formula  symmetry  system  functional  result
anti-CdI2-type Ti2O  P-3m1  neutral Ti vacancy, Ti-rich  r2SCAN  unrelaxed formation energy 3.32 eV; change of net moment 0.0 μB
Co1 Fe1 Rh4 S8  F-43m, No. 216  neutral cobalt vacancy, Co-rich  r2SCAN  unrelaxed formation energy 1.38 eV; change of net moment 5 μB
Pd2 Ta1  Immm, No. 71  neutral palladium vacancy, Pd-rich  r2SCAN  unrelaxed formation energy 2.58 eV; change of net moment 0.0 μB
Cd2 Na2 Sr1  I4/mmm, No. 139  neutral sodium vacancy, Na-rich  r2SCAN  unrelaxed formation energy 0.69 eV
Bi2 Rh1  P2_1/c, No. 14  neutral rhodium vacancy, Rh-rich  r2SCAN  unrelaxed formation energy 1.88 eV; change of net moment 0.0 μB
ordered In0.875Al0.125P  F-43m, No. 216  neutral phosphorus vacancy, site 16e at 0.88 0.88 0.88, P-rich  r2SCAN+rVV10  unrelaxed formation energy 3.44 eV; change of net moment 1 μB
Al1 N1 Zr3  Cmcm, No. 63  neutral aluminum vacancy, Al-rich  r2SCAN  unrelaxed formation energy 3.11 eV; change of net moment 0.0 μB
B1 Co2 Nb1  P2_1/c, No. 14  neutral cobalt vacancy, site 4e at 0.28 0.56 0.85, Co-rich  r2SCAN  unrelaxed formation energy 2.22 eV; change of net moment 0.8 μB
N3 Sc2 Zr2  C2/m, No. 12  neutral scandium vacancy, Sc-rich  r2SCAN  unrelaxed formation energy 5.44 eV; change of net moment 0.0 μB
B2 Rh3 Y1  P6/mmm, No. 191  neutral boron vacancy, B-rich  r2SCAN  unrelaxed formation energy 1.14 eV; change of net moment 0.0 μB
Cl6 Na1 Nb1  P2_1/c, No. 14  neutral niobium vacancy, Nb-rich  r2SCAN+rVV10  unrelaxed formation energy 14.13 eV; change of net moment 1 μB
Cr6 Ge6 Y1  Amm2, No. 38  neutral chromium vacancy, site 4c at 0.25 0 0.48, Cr-rich  r2SCAN  unrelaxed formation energy 0.75 eV; change of net moment 4.7 μB
telluronevskite (Bi3TeSe2)  P-3m1  neutral Bi vacancy, site 2d at 1/3 2/3 0.29, Bi-rich  r2SCAN+rVV10  unrelaxed formation energy 1.61 eV
UCoAl4  P-62m  neutral U vacancy, U-rich  r2SCAN  unrelaxed formation energy 3.01 eV; change of net moment 2.6 μB
Mg2 Nd1 Pd9  P4/mmm, No. 123  neutral magnesium vacancy, Mg-rich  r2SCAN  unrelaxed formation energy 3.21 eV; change of net moment without 4f moments 0.0 μB
M'-GdTaO4  -  neutral gadolinium vacancy, Gd-rich  r2SCAN  unrelaxed formation energy 16.71 eV; change of net moment 6 μB
double perovskite Sr2YRuO6  -  neutral strontium vacancy, Sr-rich  r2SCAN  unrelaxed formation energy 9.34 eV; change of net moment 0.2 μB
GdCuO2  P63/mmc  neutral Gd vacancy, Gd-rich  r2SCAN  unrelaxed formation energy 12.59 eV; change of net moment 4.1 μB
N2 Sc1 Zr1  P4/mmm, No. 123  neutral nitrogen vacancy, site 1b at 0 0 0.5, N-rich  r2SCAN  unrelaxed formation energy 4.48 eV; change of net moment 0.0 μB
Ge2 Ni1  Cmce, No. 64  neutral germanium vacancy, site 8e at 0.25 0.24 0.25, Ge-rich  r2SCAN  unrelaxed formation energy 0.82 eV; change of net moment 0.0 μB
Ca1 Cu2 O3  Cmmm, No. 65  neutral oxygen vacancy, site 4j at 0 0.17 0.5, O-rich  r2SCAN  unrelaxed formation energy 3.12 eV; change of net moment 0.0 μB
Ag2 Al1 Ga1 Te4  I-4, No. 82  neutral silver vacancy, site 2c at 0 0.5 0.25, Ag-rich  r2SCAN+rVV10  unrelaxed formation energy 0.81 eV
W2SeS3  P-6m2  neutral Se vacancy, Se-rich  r2SCAN+rVV10  unrelaxed formation energy 2.87 eV; change of net moment 0.0 μB
β-ZrSi  -  neutral zirconium vacancy, Zr-rich  r2SCAN  unrelaxed formation energy 4.05 eV; change of net moment 0.0 μB
Ge3 Pr2 Zn6  P-62m, No. 189  neutral praseodymium vacancy, Pr-rich  r2SCAN  unrelaxed formation energy 3.56 eV
beta-BaB4O7  -  neutral barium vacancy, Ba-rich  r2SCAN  unrelaxed formation energy 11.57 eV; change of net moment 2 μB
Zr4Co4Si7  I4/mmm  neutral Si vacancy, site 8i at 0.41 0 0, Si-rich  r2SCAN  unrelaxed formation energy 2.35 eV; change of net moment 0.0 μB
Gd6MoO12  R-3  neutral Mo vacancy, Mo-rich  r2SCAN  unrelaxed formation energy 18.26 eV; change of net moment 2 μB
Al3 N1 Zr3  Fd-3m, No. 227  neutral nitrogen vacancy, N-rich  r2SCAN  unrelaxed formation energy 4.19 eV; change of net moment 0.0 μB
Ag3AsS4  I-42m  neutral Ag vacancy, site 4d at 0 0.5 0.25, Ag-rich  r2SCAN  unrelaxed formation energy 1.17 eV
La1 Sn1  Cmcm, No. 63  neutral lanthanum vacancy, La-rich  r2SCAN  unrelaxed formation energy 3.08 eV
Ni2GeSi  Pmn21  neutral Si vacancy, Si-rich  r2SCAN  unrelaxed formation energy 2.13 eV; change of net moment 0.0 μB